Simulation summary

Within optB88-vdW on rev-vdW-DF2 geometries, an ordered monolayer of the phosphonic acid C8H19O3P (R-PO(OH)2 → RPO3* + H2, R = octyl) on bare (100) surface of TiN (3.74 molecules per nm², 1 per cell) (remark: not checked against measurements) is found to have a SAM formation energy per molecule vs the unfunctionalized surface and gas-phase precursor (negative if exothermic) of -3.78 eV.
Hf4NiP (P4/mcc) (r2SCAN structure) was studied in LAK, where its ρλ along the a axis at constant λ equals 22.3 ×10⁻¹⁶ Ω m², its product of bulk resistivity and electron mean free path for current along c, with constant mean free path equals 13.3 ×10⁻¹⁶ Ω m² and its ρ·λ (constant-MFP model, with ρ taken as 3/Tr σ) equals 18.2 ×10⁻¹⁶ Ω m².
the •Ga≡N3 defect near the interface of Si<sub>3</sub>N<sub>4</sub> on polar-face Al<sub>0.25</sub>Ga<sub>0.75</sub>N (0.6 Å into the Al0.25Ga0.75N from interface 1, the metal face, (0001), of Al0.25Ga0.75N against Si3N4, total charge 0, reaction: Ga-H + H′2 → Ga-H′ + HH′) was studied in r²SCAN+rVV10 + transition-state theory with a kT/h prefactor (remark: one path at one site in one model; the bonds that change differ from those named; not checked against measurements), where its base-10 logarithm of the zero-point-corrected forward rate in s⁻¹ at 125 °C equals 0.5, its base-10 logarithm of the zero-point-corrected forward rate in s⁻¹ at 400 °C equals 5.8, its log10 k_−1 (k_−1 in s⁻¹, reverse step, ZPE-corrected) at 125 °C equals 0.5 and its log10 k_−1 (k_−1 in s⁻¹, reverse step, ZPE-corrected) at 400 °C equals 5.8.
Within DD-PBE0 on HSE06 geometries, a N interstitial (N<sub>i</sub>) in bixbyite In<sub>2</sub>O<sub>3</sub> (charge 0, spin 1/2, about C1 symmetry, nucleus: In with 6 O at 2.07 to 2.30 Å, 2.99 Å from the atom with the most spin) is found to have a ¹¹⁵In nuclear quadrupole coupling constant of 186 MHz and a site spin magnetisation (Voronoi-cell integration) of -0.001 electrons.